Computed values

[rev-vdW-DF2] SiHOCH(CH₃)₂* on TiSi₂(131) (C54 phase, Si/Ti termination, cell with a < b < c): shortest O-Ti distance (adsorbate O, surface Ti) = 2.04 Å, minimum Si-Si bond length between adsorbate and surface = 2.37 Å, shortest Si-Ti distance (adsorbate Si, surface Ti) = 2.83 Å, d_C–C of the adsorbed species = 1.52 Å, intramolecular C–O bond length of the adsorbed species = 1.46 Å, intramolecular O–Si bond length of the adsorbed species = 1.82 Å